| Crystal | Symmetry | Method | Remark | B<sub>0</sub> [GPa] |
|---|---|---|---|---|
| Zn<sub>4</sub>SeTe<sub>3</sub> | No. 156 | Stillinger-Weber (force field) | - | 64 |
| MnIrGa | No. 107 | DFT (PBEsol) | not the ground state | 232 |
| Cs<sub>2</sub>SrMnI<sub>6</sub> | No. 225 | HSEsol | - | 19 |
| Sn2Pb3S2Te3 | Cm | DFT (PBEsol) | - | 50 |
| IrRhSn<sub>4</sub> | No. 123 | DFT (PBEsol) | - | 122 |
| Al<sub>2</sub>SeS | No. 31 | PET-MAD-S 1.6 (machine-learned potential) | - | 36 |
| CdSiF<sub>6</sub> | No. 148 | SG4 | - | 20 |
| BaAu<sub>2</sub>GeTe<sub>4</sub> | No. 23 | hybrid DFT (HSE06) | - | 22 |
| ZrPt3S3Se5 | Pm | PET-OMAD-S+D3(BJ) (machine-learned potential) | doubtful: it relaxed to a cell whose proportions differ from the given one's by over 8% | 63 |
| ZrNi<sub>4</sub>Cu | No. 216 | DFT (PBEsol) | - | 200 |
| CdAs<sub>2</sub>O<sub>6</sub> (cadmium metaarsenate) | No. 162 | DFT (r2SCAN) | - | 154 |
| YNiAg | No. 63 | PET-OMat-S (machine-learned potential) | - | 86 |
| MgCdHgZnO<sub>4</sub> | No. 8 | MACE-MPA-0 (machine-learned potential) | - | 100 |
| YRuIn5 | P4/mmm | hybrid DFT (HSE06) | - | 80 |
| CdYAsSe | No. 160 | DFT (PBEsol) | - | 48 |
| Y2PtAu | Amm2 | PET-OMAD-S (machine-learned potential) | - | 96 |
| Ag<sub>2</sub>HfP<sub>2</sub> | No. 164 | DFT (PBEsol) | - | 121 |
| SrMg<sub>2</sub>Y | No. 225 | hybrid DFT (HSE06) | - | 31 |
| CaRuNiGa<sub>2</sub> | No. 119 | hybrid DFT (HSE06) | - | 86 |
| Cs<sub>2</sub>MgC<sub>2</sub>O<sub>6</sub> | No. 166 | MACE-MPA-0 (machine-learned potential) | - | 22 |
| Mn<sub>2</sub>FeNi | No. 25 | DFT (LDA) | - | 323 |
| LiTl<sub>4</sub>F<sub>5</sub> | No. 87 | DFT (PBEsol) | - | 24 |
| Ca<sub>3</sub>Ga<sub>3</sub>Ge<sub>2</sub>SbO<sub>14</sub> | No. 150 | MACE-MPA-0 (machine-learned potential) | - | 94 |
| Ga<sub>2</sub>AlAsSb<sub>2</sub> | No. 119 | hybrid DFT (HSE06) | - | 68 |
| Lu<sub>3</sub>AlN | No. 221 | DFT (PBEsol) | - | 106 |
| YZr<sub>2</sub>Rh | No. 99 | MACE-MPA-0 (machine-learned potential) | - | 80 |
| ZnHg<sub>3</sub>S<sub>2</sub>Te<sub>2</sub> | No. 160 | Stillinger-Weber (force field) | - | 55 |
| Sc3AlN | Pm-3m | PET-OMAD-S (machine-learned potential) | - | 108 |
| Ta3Te | Pm-3n | PET-OMAD-S (machine-learned potential) | - | 185 |
| YPb<sub>2</sub>NbO<sub>6</sub> | No. 12 | SevenNet-0 (machine-learned potential) | - | 128 |
| IrNiCuAl<sub>3</sub> | No. 99 | DFT (PBEsol) | - | 179 |
| Mg<sub>2</sub>Hf<sub>2</sub>Ti | No. 139 | DFT (PBEsol) | - | 71 |